Task: estimate the LDA result for SnSi4Ge5 in #160.
Answer: mean density of states in a window of roughly ±0.2 eV centred on EF 0.056 states/eV per atom

Task: estimate the GGA-PBE result for RuCoPtNi in #47 (remark: not the ground state).
Answer: mean density of states in a window of roughly ±0.2 eV centred on EF 1.543 states/eV per atom, spin polarization ratio near the Fermi energy -7.56 % and maximum atom-resolved spin moment 1.405 Bohr magnetons

Q: What does revTPSS give for ZrTa3Si4 in #6?
A: The mean density of states in a window of roughly ±0.2 eV centred on EF is 0.524 states/eV per atom.

Task: estimate the GGA-PBEsol result for Hf4VC5 in #166.
Answer: mean density of states in a window of roughly ±0.2 eV centred on EF 0.286 states/eV per atom

Task: estimate the GGA-PBE result for RuRhNi in #156.
Answer: mean density of states in a window of roughly ±0.2 eV centred on EF 1.503 states/eV per atom, average Fermi velocity 3.389 10⁵ m/s, spin polarization ratio near the Fermi energy -7.31 %, free-carrier plasma energy averaged over all directions 6.890 eV, ab-plane unscreened plasma frequency 7.248 eV and ωp ∥ c 6.111 eV

Task: estimate the PBE+D3(BJ) result for VPt2Se6 in C2/m.
Answer: mean density of states in a window of roughly ±0.2 eV centred on EF 0.464 states/eV per atom, spin polarization ratio near the Fermi energy 65.82 % and maximum atom-resolved spin moment 1.416 Bohr magnetons

Q: What does LDA give for Sr2CuO2I2 in #139 (-2.4% strain along the [110] axis, no transverse cell relaxation) (remark: doubtful)?
A: The mean density of states in a window of roughly ±0.2 eV centred on EF is 0.188 states/eV per atom.

Task: estimate the LDA result for TiTaAl6 in #65 ((001) biaxial strain, ε = -1.5%).
Answer: mean density of states in a window of roughly ±0.2 eV centred on EF 0.292 states/eV per atom, E(ε) − E(0) 7.892 meV atom⁻¹ and average in-plane normal stress (+ tensile, − compressive) -5.518 GPa